First-principles data

Within RPBE, InP [P63mc] (wurtzite structure, in shear on (0001) along [1-100], other stresses relaxed) is found to have a Cauchy shear stress at 21% shear strain of 4.45 GPa, a Cauchy shear stress at 24.5% shear strain of 4.85 GPa, a Cauchy shear stress at 28% shear strain of 5.12 GPa, a Cauchy shear stress at 31.5% shear strain of 5.27 GPa, a Cauchy shear stress at 35% shear strain of 5.22 GPa and a Cauchy shear stress at 38.5% shear strain of 4.39 GPa. Within RPBE, VSi<sub>2</sub> (vanadium disilicide) [P6<sub>2</sub>22, no. 180] (C40-type structure, fully relaxed shear deformation in the (0001)[01-10] system) is found to have a Cauchy shear stress at 1.4% shear strain of 1.82 GPa, a Cauchy shear stress at 3.5% shear strain of 4.54 GPa, a Cauchy shear stress at 7% shear strain of 8.98 GPa, a Cauchy shear stress at 10.5% shear strain of 13.2 GPa, a Cauchy shear stress at 14% shear strain of 17.1 GPa and a Cauchy shear stress at 17.5% shear strain of 20.1 GPa. Within PBEsol, ScN (scandium nitride) [Fm-3m, no. 225] (pure shear stress on the (111) plane in the [11-2] direction) (remark: past the first instability in r2SCAN) is found to have a Cauchy shear stress at 52.5% shear strain of 41.2 GPa. Within PBEsol, In (indium) [I4/mmm, no. 139] (body-centred tetragonal structure, in shear on (011) along [100], other stresses relaxed) (remark: in r2SCAN the structure is unstable, or nearly so, even before it's strained; so low a stress is rough, and there may be a later peak) is found to have a Cauchy shear stress at 1.4% shear strain of 0.07 GPa, a Cauchy shear stress at 2.4% shear strain of 0.11 GPa, a Cauchy shear stress at 3% shear strain of 0.13 GPa and a Cauchy shear stress at 3.5% shear strain of 0.14 GPa. V2AlC [P63/mmc] (MAX-phase structure, in shear on (10-10) along [-12-10], other stresses relaxed) was studied in RPBE, where its Cauchy shear stress at 21% shear strain equals 21.4 GPa, its Cauchy shear stress at 24.5% shear strain equals 22.6 GPa, its Cauchy shear stress at 28% shear strain equals 22.2 GPa and its Cauchy shear stress at 31.5% shear strain equals 17.3 GPa. Ru<sub>2</sub>Al<sub>3</sub> [I4/mmm, no. 139] (Os<sub>2</sub>Al<sub>3</sub>-type, (010)[100] shear, other stress components relaxed) was studied in r²SCAN (remark: past the first instability in r2SCAN), where its Cauchy shear stress at 24.5% shear strain equals 25.4 GPa, its Cauchy shear stress at 28% shear strain equals 27.2 GPa, its Cauchy shear stress at 31.5% shear strain equals 28.2 GPa, its Cauchy shear stress at 32.4% shear strain equals 28.3 GPa, its Cauchy shear stress at 33.2% shear strain equals 28.3 GPa and its Cauchy shear stress at 34.1% shear strain equals 27.9 GPa. WSe<sub>2</sub> (tungsten diselenide) [P6<sub>3</sub>/mmc, no. 194] (polytype 2H, shear plane (10-10), shear direction [-12-10], other σ<sub>ij</sub> = 0) was studied in r²SCAN+rVV10, where its Cauchy shear stress at 1.4% shear strain equals 1.12 GPa, its Cauchy shear stress at 3.5% shear strain equals 2.76 GPa, its Cauchy shear stress at 7% shear strain equals 5.31 GPa, its Cauchy shear stress at 10.5% shear strain equals 7.49 GPa, its Cauchy shear stress at 14% shear strain equals 9.09 GPa and its Cauchy shear stress at 17.5% shear strain equals 10.0 GPa. NiAl3 [Pnma] (cementite-type structure, axes c < a < b, in shear on (110) along [001], other stresses relaxed) was studied in RPBE, where its Cauchy shear stress at 1.4% shear strain equals 1.00 GPa, its Cauchy shear stress at 3.5% shear strain equals 2.45 GPa, its Cauchy shear stress at 7% shear strain equals 4.56 GPa, its Cauchy shear stress at 8.8% shear strain equals 5.40 GPa, its Cauchy shear stress at 10.5% shear strain equals 6.13 GPa and its Cauchy shear stress at 12.2% shear strain equals 6.71 GPa.